When amorphous Ta59Sr18Zr18Si5 oxide is calculated with r2SCAN+rVV10 (remark: a learned potential made the glass), the density is 6.552 g/cc, the Young's modulus E is 84.7 GPa, the mean coordination of the cations is 6.09, the bond length (mean) is 2.135 Å and the per-atom formation energy is -3.21 eV atom⁻¹. We ran r2SCAN+rVV10 on amorphous 70.5HfO<sub>2</sub>·25.9GeO<sub>2</sub>·3.6Al<sub>2</sub>O<sub>3</sub> (remark: a learned potential made the glass) and found that its density is 7.686 g/cc, its Young's modulus E is 125 GPa, its mean coordination of the cations is 5.76, its bond length (mean) is 2.025 Å and its per-atom formation energy is -3.18 eV atom⁻¹. When amorphous Sr50Zr50 oxide is calculated with r²SCAN (remark: a learned potential made the glass), the low-frequency dielectric constant is 16.0. We ran r²SCAN on amorphous Zn57Ga27In16 oxide (remark: a learned potential made the glass) and found that its low-frequency dielectric constant is 13.2.